Simulation summary

Within DFT-r2SCAN, Fe on Sn's site in rutile SnO2 in P42/mnm (charge -1, 5 unpaired electrons) is found to have an on-site spring constant k_min of iron in the most compliant direction of 10.1 eV/Å², an intermediate principal value of the onsite force-constant tensor Φii of the iron atom of 11.7 eV/Å² and a maximum principal value of the onsite force-constant tensor Φii of the iron atom of 17.1 eV/Å².